{"formula": "Sc₅S₇", "sg": "C2/m", "xc": "GGA-PBEsol", "total magnetic moment per atom [μ_B/atom]": 0.00}
{"formula": "ZnGaAlSe₄", "sg": "I4̄", "xc": "an optimally tuned hybrid with spin-orbit coupling", "theoretical band gap [eV]": 3.17}
{"formula": "Zr₃CoGa₃", "sg": "C2/m", "xc": "r²SCAN", "shear modulus G [GPa]": 72, "modulus of elasticity [GPa]": 181}
{"formula": "LuWN₂", "sg": "P6₃/mmc", "xc": "HSE", "theoretical band gap [eV]": 0.00}